crystal & space group & method & result \\
\hline
Hf$_6$SnSb$_2$ & P-62m, no. 189 & DFT (r2SCAN) & mean interband ε2 from 800 to 2500 nm 35 \\
CeRhSiH & P4/nmm, no. 129 & DFT (r2SCAN) & magnetic moment 0.0 μB per atom \\